Formula & Space group & Case & Functional & Work function [eV] \\
\hline
Mn4AuC2As & P-6m2 & (11-20) surface, 7.4 Å film & r²SCAN+rVV10 & 4.57 \\